Simulation summary

r2SCAN+U run on CuAlBO4 (space group Pnma) finished: net magnetic moment μ = 0.00 μB per atom
HSE06+D3 run on CsGaSi2As4 (space group I-4m2, tetragonal) finished: net magnetic moment μ = 0.00 μB per atom
DFT (r2SCAN) run on TiNbO3(PO4) (space group Pc) finished: net magnetic moment μ = 0.00 μB per atom
DFT (r2SCAN) run on Zr3FeAl5 (space group P-3m1) finished: net magnetic moment μ = 0.00 μB per atom
DFT (r2SCAN) run on PbBi6O4(PO4)4 (space group P-1, triclinic) finished: net magnetic moment μ = 0.00 μB per atom
hybrid DFT (HSE06) run on Ga3BN4 (space group Cc, monoclinic) finished: net magnetic moment μ = 0.00 μB per atom
DFT (r2SCAN) run on In2GaN3 (space group Cc, monoclinic) finished: net magnetic moment μ = 0.00 μB per atom
DFT (r2SCAN) run on ordered Na0.125Li1.875O (space group R3m, rhombohedral) finished: net magnetic moment μ = 0.00 μB per atom
r2SCAN+rVV10 run on Be2AlSbTe2 (space group Imm2, orthorhombic) finished: net magnetic moment μ = 0.00 μB per atom
DFT (r2SCAN) run on ScNbN2 (space group P63/mmc, hexagonal) finished: net magnetic moment μ = 0.00 μB per atom
DFT (r2SCAN) run on ZrTi2C2 (space group R-3m, rhombohedral) finished: net magnetic moment μ = 0.00 μB per atom
r2SCAN+rVV10 run on ordered LuSb0.25As0.75 (space group Pm-3m, cubic) finished: net magnetic moment μ = 0.00 μB per atom